First-principles data

Formula; Symmetry; System; Functional; Remark; Magnetic moment per atom [Bohr magnetons per atom]
Sr2RhO4; I4/mmm; -; PBEsol; -; 0.13
TiFeAgO4; Imma, #74; -; r²SCAN; -; 0.00
TiMnGa2; Cmmm; -; r²SCAN; -; 0.67
Ba2RuSnO6; P4/mmm; +1% biaxial strain in the (001) plane; PBEsol; doubtful; 0.15